DFT results

| Compound | Symmetry | Functional | ΔH_f [eV per atom] |
|---|---|---|---|
| Pd1 Si2 Sr3 | P2_1/c | r2SCAN meta-GGA | -0.56 |